Calculated properties

PBEsol run on orthorhombic disodium peroxide in Cmce, (110) face, 4.3 Å slab finished: ionization energy = 3.08 eV
PBEsol run on SrV2O6 in C2/m, (010) surface, 7.3 Å film finished: ionization energy = 6.44 eV
vdW-DF-C09 run on monoclinic Mg2Nb2O7 in C2/m, (010) face, 4.4 Å slab finished: ionization energy = 6.36 eV
HSE06 run on monoclinic Sr2In2O5 in C2/m, (100) face, 14.4 Å slab finished: ionization energy = 4.65 eV
r2SCAN run on monoclinic CaMnF6 in C2/m, (100) face, 11.7 Å slab finished: ionization energy = 9.02 eV
HSE06 run on orthorhombic LaInPo2 in Amm2, (110) face, 9.7 Å slab finished: ionization energy = 3.76 eV
r²SCAN+rVV10 run on tetragonal Al5P4Sb in I-4, (100) face, 17.7 Å slab finished: ionization energy = 5.21 eV
MS1 run on HfSnSSe3, neutral Se vacancy (site 3 of 3) in a sheet, 24-atom cell (remark: doubtful) finished: ionization energy = 5.89 eV